LDA gives Va_Ni[0] in cubic Ni3RuSi8 in Pm-3m (supercell size: 24 atoms, reference: pure elements) (remark: doubtful: it includes the strain energy of another functional's geometry) a formation energy of 2.6 eV.

LDA gives Va_Cd[0] (4-fold site) in trigonal Cd2PI in P3m1 (supercell size: 36 atoms, reference: pure elements) (remark: doubtful: it includes the strain energy of another functional's geometry) a formation energy of 1.1 eV.

PBE predicts that a neutral Sn-on-Si antisite in SnSiO4 in Cmmm (24-atom cell, from the pure elements) has a formation energy of 3.4 eV.

PBEsol predicts that Br_Cl[0] in rhombohedral NaAgClBr in R3m (supercell size: 28 atoms, reference: pure elements) has a formation energy of 0.2 eV.

r2SCAN gives Va_N[0] (next to 2 Ge and 1 Si) in hexagonal ordered Ge1.5Si1.5N4 in P-6 (supercell size: 28 atoms, reference: pure elements) (remark: doubtful: it includes the strain energy of another functional's geometry) a formation energy of 3.9 eV.

PBE+D3(BJ) predicts that In_Ga[0] in trigonal ordered In0.5Ga0.5N in P3m1 (supercell size: 36 atoms, reference: pure elements) (remark: doubtful: it includes the strain energy of another functional's geometry) has a formation energy of 1.1 eV.

SevenNet-0 (machine-learned potential) predicts that a neutral Au vacancy in B2 ZnAu in Pm-3m (32-atom cell, Au-rich) has a formation energy of 0.3 eV.

PBEsol gives S_i[0] in galena (PbS) (32-atom cell, S-rich growth conditions) a formation energy of 1.9 eV.